DFT results

Task: estimate the r2SCAN result for SiO2 (P-1).
Answer: electron effective mass along a 0.56 m0, effective mass of electrons normal to the (010) plane 0.66 m0 and electron effective mass at 2° from the c axis 0.82 m0
In experiments on SiO2 (amorphous), the electron mass is 0.5 m_e (film, tunnelling effective mass, thermally grown thin oxide, Fowler-Nordheim tunnelling).

Q: What does r²SCAN+U give for orthorhombic YFeO3 (Pnma)?
A: The electron effective mass along a is 2.3 m0, the conduction-band effective mass along c is 5.7 m0 and the me* along b is 7.2 m0.

Q: What does r²SCAN+rVV10 give for LiBaTaS4 (P21/m)?
A: The me* along b is 0.70 m0, the electron effective mass at 3° from the c axis is 1.2 m0 and the electron eff. mass (3° off the (100) normal) is 4.3 m0.

Task: estimate the r²SCAN+rVV10 result for C16H18S2 (P-1).
Answer: electron effective mass at 4° from the a axis 0.89 m0 and me* at 5° from b 2.3 m0

Q: What does r²SCAN+U give for Sr2YCo2GaO7 (Ima2)?
A: The conduction-band effective mass along c is 0.56 m0, the me* along b is 0.58 m0 and the electron effective mass along a is 1.6 m0.

Q: What does r²SCAN+rVV10 give for C20H8F12N2O8Ru2 (P-1)?
A: The effective mass mn* for electrons 2° away from [011] is 1.4 m0 and the electron eff. mass (2° off the (100) normal) is 13 m0.

Task: estimate the r2SCAN result for CaTi4O9 (P4/n).
Answer: mn* parallel to the (001) plane 0.93 m0

Q: What does r²SCAN+U give for MgMnWO6 (P42nm)?
A: The mn* parallel to the (001) plane is 1.1 m0 and the conduction-band effective mass along c is 2.0 m0.

Q: What does r2SCAN give for Ag4BrClF2 (Pmmn)?
A: The electron effective mass along a is 0.36 m0, the conduction-band effective mass along c is 0.40 m0 and the me* along b is 0.55 m0.

Q: What does r2SCAN give for Rb2LiBO3 (C2)?
A: The effective mass mn* for electrons 2° away from [101] is 0.45 m0, the me* along b is 0.49 m0 and the effective mass mn* for electrons 11° away from [10−1] is 0.55 m0.

Q: What does r2SCAN give for La11Mn3C18 (R-3)?
A: The mn* parallel to the (001) plane is 1.4 m0 and the conduction-band effective mass along c is 1.5 m0.

Task: estimate the r²SCAN+rVV10 result for ZnSnSbAs (Cc).
Answer: electron effective mass at 9° from the c axis 0.019 m0, me* along b 0.029 m0 and electron eff. mass (9° off the (100) normal) 0.039 m0

Q: What does r²SCAN+U give for huntite-type LaFe3(BO3)4?
A: The mn* parallel to the (001) plane is 38 m0.

Q: What does r²SCAN+rVV10 give for Hg3(SO4)2(OH)2·H2O (C2/c)?
A: The me* along b is 0.40 m0, the electron effective mass at 19° from the c axis is 0.58 m0 and the electron eff. mass (19° off the (100) normal) is 0.63 m0.

Task: estimate the r2SCAN result for AgZn3(CO3)4 (C2).
Answer: electron effective mass at 3° from the a axis 2.5 m0 and electron effective mass me* at 3° from the (001) normal 27 m0

Task: estimate the r²SCAN+U result for Sr4LaMn5O15 (C2/m).
Answer: electron effective mass at 13° from the a axis 1.5 m0 and me* perpendicular to that axis 0.14 m0